First-principles data

When wurtzite InN (P63mc) is calculated with HSE06+D3(BJ)-ATM, the calculated min. direct gap is 0.549 eV. Experiment gives it a band gap of 0.69 eV. We ran DFT (PBEsol) on In4Te2SeS (Fmm2) (+1% biaxial strain in the (010) plane) and found that its longest Se–neighbour distance in the first coordination sphere is 2.641 angstrom and its strain perpendicular to the (010) plane is -0.638 %. When Na2PtH6 (Fm-3m) (+2% biaxial strain in the (001) plane) is calculated with PET-OMat-S+D3(BJ) (machine-learned potential), the V/N is 10.3 Å^3/atom. We ran HSE06@PBE on HfO2 (P42/nmc) (-3.6% biaxial strain in the (001) plane) and found that its calculated band gap is 6.23 eV. In experiments on unstrained HfO2 (monoclinic, P21/c), the band gap is 5.8 eV.